DFT-r2SCAN gives ordered W0.5Mo0.5 [Cmm2] (biaxially strained by +2% in the (001) plane) a lattice parameter a of 3.225 Å, a unit cell dimension b of 4.570 Å, a cell parameter along the c axis of 17.59 Å, a ρ of 14.34 g cm⁻³, a nearest-neighbor distance averaged over all atoms of 2.725 Å and a shortest W–neighbor distance in the first coordination shell of 2.721 Å.